DFT results

Task: estimate the PET-MAD-S 1.6+D3(BJ) (machine-learned potential) result for hexagonal LuHBrI (#186).
Answer: lowest optical phonon at the zone centre (negative if imaginary) 17.49 cm⁻¹

Task: estimate the DD-PBE0 result for MgZn3S3Te (Pmn21).
Answer: computed smallest direct gap 3.331 eV

Task: estimate the PBEsol result for SrCaPd2Zn (Imm2) (remark: without LO-TO splitting).
Answer: highest zone-center phonon 201 cm-1

Task: estimate the GFN1-xTB (tight binding) result for orthorhombic Si2Ge3C (#44) (+0.5% biaxial strain in the (001) plane).
Answer: volume 20 Å³/atom

Q: What does PET-OMat-S (machine-learned potential) give for trigonal Mg2HgZnTe4 (#156)?
A: The bulk modulus is 35 GPa.

Q: What does PBEsol give for tetragonal ZnPb4Se2Te3 (#119) (on the lattice of ZnHg4Se2Te3)?
A: The computed band gap is 0.0 eV.

Task: estimate the PBEsol result for monoclinic WV2N (#12).
Answer: volume 12 Å³/atom

Task: estimate the MACE-MPA-0 (machine-learned potential) result for cubic NbW3 (#223).
Answer: volume 17 Å³/atom

Q: What does r2SCAN give for BaCa3SbTe2Cl (Immm)?
A: The formation energy is -1.8 eV/atom.

Q: What does HSE06 give for hexagonal HfCuSn (#186) (-1% uniaxial strain along [1-100])?
A: The volume is 18 Å³/atom.

Task: estimate the HSE12s result for orthorhombic Ta6NiPt3 (#38) (-0.75% biaxial strain in the (100) plane).
Answer: density of states within about 0.2 eV of the Fermi level 0.621 states/eV per atom, energy relative to the unstrained cell 2.691 meV/atom and mean in-plane stress, positive in tension -3.262 GPa

Q: What does PBEsol give for monoclinic In2GaP2As (#8)?
A: The computed smallest direct gap is 0.376 eV.

Task: estimate the MACE-MPA-0 (machine-learned potential) result for MgPt6Si (P4/mmm).
Answer: volume 15 Å³/atom

Task: estimate the r2SCAN result for cubic CaZrF6 (Fm-3m) (+0.8% biaxial strain in the (001) plane).
Answer: static dielectric constant 5

Task: estimate the HSE06 result for Ba2ZrGeO6 (P4/mmm).
Answer: density 6.638 g/cm³, mean distance to the nearest neighbour 2.132 Å, lattice constant a 4.103 Å, lattice constant c 7.942 Å and mean distance from the Ge site to its 6 nearest neighbours 1.980 Å

Task: estimate the PET-OMAD-S (machine-learned potential) result for Hf4Al2Si3Ge (Cm).
Answer: shear modulus (Hill average) 72.46 GPa, Young's modulus (Hill average) 183.3 GPa, highest zone-centre vibration of the computed cell 440.5 cm⁻¹, energy of mixing from Hf2AlSi2 and Hf2AlGe2 in the Immm structure 3.259 meV/atom, Poisson's ratio (Hill average) 0.265 and longitudinal speed of sound in a polycrystal 4.956 km/s

Task: estimate the PBEsol result for tetragonal Mg6AlIn (#123).
Answer: volume 21 Å³/atom

Task: estimate the r2SCAN result for Y2BiO2 (I4/mmm) (+4.5% uniaxial strain along [100], other dimensions held) (remark: doubtful).
Answer: energy relative to the unstrained cell 15.46 meV/atom

Q: What does r2SCAN give for SrHfPd2 (P4/mmm) (remark: without LO-TO splitting)?
A: The highest zone-center phonon is 161 cm-1.

Q: What does BLYP give for trigonal BaLaCu2Zn2 (#164)?
A: The volume is 25 Å³/atom.

Task: estimate the PBEsol result for monoclinic Ag2Ga2SSe3 (#5) (+0.8% biaxial strain in the (001) plane).
Answer: energy relative to the unstrained cell 0.709 meV/atom and mean in-plane stress, positive in tension 0.612 GPa

Q: What does HSE12 give for Zr2Fe2Al (Immm) (+1.5% uniaxial strain along [100])?
A: The volume is 16 Å³/atom.

Q: What does PBEsol give for wurtzite cadmium(II) selenide (-1.5% biaxial strain in the (0001) plane)?
A: The lattice constant a is 4.231 Å, the lattice constant c is 7.108 Å, the density is 5.767 g/cm³, the mean distance to the nearest neighbour is 2.614 Å, the shortest distance from Cd to its first shell of neighbours is 2.614 Å and the longest distance from Cd to its first shell of neighbours is 2.625 Å.
When unstrained CdSe (hexagonal, P63mc) is measured, a = 4.3, c = 7.02 Å (single crystal) and the density is 5.67 g/cm³.

Q: What does PET-OMat-S (machine-learned potential) give for trigonal SnSi3Ge4 (#156)?
A: The formation energy is 0.1 eV/atom.